Computed values

BaAsH in P21/m by HSE -> theoretical electronic band gap 1.18 eV
Ga₄PAs₂Sb in R3m by M08-HX -> theoretical electronic band gap 2.94 eV
BaSr2NiSi2O8 in P-3m1 by r2SCAN+rVV10 -> theoretical electronic band gap 3.09 eV
ZnCdAl₂Cl₈ in P1 by HSE06+D3(BJ) -> theoretical electronic band gap 4.13 eV